First-principles data

Q: What does PBEsol give for LiBO2 (space group Cc)?
A: The min. optical phonon freq. at Γ (imag. as negative) is 75.95 1/cm, the mean high-frequency relative permittivity is 2.576 and the n∞ (orientational average) is 1.605.

Q: What does r2SCAN give for Mg4AuSn (space group I422)?
A: The crystallographic density Dx is 5.200 g/cc, the average nearest-neighbor distance is 2.898 Å, the a-axis lattice constant is 6.780 Å, the lattice parameter c is 5.737 Å and the average Sn-site bond length (10 nearest neighbors) is 2.904 Å.